First-principles data

Crystal; Space group; Case; Method; Remark; Result; expt.
rock-salt LiBr; Fm-3m, cubic; -; PBEsol; -; computed E_g 4.99 eV; band gap 7.6 eV (NaCl structure)
θ-CuGa2; P4/mmm; -0.75% biaxial strain in the (001) plane; MACE-MPA-0 (machine-learned potential); without LO-TO splitting; highest Γ-point phonon frequency 198 cm^-1; -
wurtzite SiC; -; under uniaxial strain of -0.5% in the [11-20] direction; PBEsol; -; "strain energy per atom 0.395 meV per atom; axial stress under uniaxial loading (tensile positive) -2.408 GPa"; -
LuNaO2; R-3m, rhombohedral; P = 1.5 GPa; vdW-DF; -; computed E_g 1.64 eV; -